Calculated properties

We ran hybrid DFT (HSE06) on H4 In1 Na1 in I4₁/a and found that its calculated band gap is 4.47 eV.

When La1 N2 Pa1 Se1 in Amm2 is calculated with hybrid DFT (HSE06), the calculated band gap is 2.73 eV.